DFT results

[DFT-PBE] Mn2AlAs [P2_1], (100) face, 14.1 Å thick: density of states within about 0.2 eV of the Fermi level = 0.692 states/eV per atom, spin polarisation near the Fermi level = -4.65 %, largest spin moment on one atom = 2.792 μB